Calculated properties

1. sphalerite ZnTe, under uniaxial strain of +1.2% in the [110] direction: SG4 ΔE vs. the undeformed cell 0.726 meV/atom, applied uniaxial stress (σ > 0 for tension) 0.746 GPa
2. ceria (CeO$_2$), under uniaxial strain of -1.5% in the [001] direction: PET-OMat-S+D3(BJ) (machine-learned potential) ΔE vs. the undeformed cell 2.833 meV/atom, applied uniaxial stress (σ > 0 for tension) -4.526 GPa
3. As1 Ga1 In2 Sb2 (P3m1, #156), (0001)-plane biaxial strain: +1.5%, cell clamped out of plane: DFT-r2SCAN ΔE vs. the undeformed cell 5.110 meV/atom, mean biaxial stress (tension positive) 1.707 GPa
4. Cu5 Ni1 Pt2 (I4/mmm, #139), biaxial ε$_∥$ = -2%, (100) plane: HSEsol ΔE vs. the undeformed cell 9.428 meV/atom, mean biaxial stress (tension positive) -6.511 GPa
5. Ag1 F6 Te1 (Fm$\bar{3}$m, #225), biaxial ε$_∥$ = +1.6%, (111) plane: PET-MAD-S 1.6 (machine-learned potential) ΔE vs. the undeformed cell 0.249 meV/atom, mean biaxial stress (tension positive) 0.153 GPa
6. ordered Sn$_{0.25}$Ge$_{0.75}$ (R3m, #160), biaxial ε$_∥$ = +1.5%, (0001) plane: GFN1-xTB (tight binding) ΔE vs. the undeformed cell 4.202 meV/atom, mean biaxial stress (tension positive) 1.675 GPa
7. C1 Ge2 Si4 Sn1 (Cm, #8), biaxial ε$_∥$ = -4.5%, (001) plane: DFT (LDA) (remark: doubtful) ΔE vs. the undeformed cell 39.39 meV/atom
8. Lu1 Mg1 N1 O1 (P4/mmm, #123), biaxial ε$_∥$ = +3%, (110) plane: rev-vdW-DF2 ΔE vs. the undeformed cell 22.62 meV/atom, mean biaxial stress (tension positive) 9.478 GPa
9. Ge3 Si11 (R3m, #160), under uniaxial strain of +2.4% in the [1$\bar{1}$00] direction, other dimensions fixed: GFN1-xTB (tight binding) ΔE vs. the undeformed cell 5.611 meV/atom, applied uniaxial stress (σ > 0 for tension) 3.257 GPa
10. CrMo3Ru2 (R-3m), +2.4% biaxial strain in the (11-20) plane, other dimensions held: MACE-MPA-0 (machine-learned potential) ΔE vs. the undeformed cell 25.53 meV/atom, mean biaxial stress (tension positive) 10.62 GPa
11. ordered Cd$_{0.5}$Zn$_{0.5}$S$_{0.5}$Se$_{0.5}$ (P3m1, #156), biaxial ε$_∥$ = -0.8%, (0001) plane: Stillinger-Weber (force field) ΔE vs. the undeformed cell 1.301 meV/atom, mean biaxial stress (tension positive) -1.094 GPa
12. zincblende InSb, under uniaxial strain of +1% in the [110] direction: PET-OMAD-S+D3(BJ) (machine-learned potential) ΔE vs. the undeformed cell 0.492 meV/atom, applied uniaxial stress (σ > 0 for tension) 0.496 GPa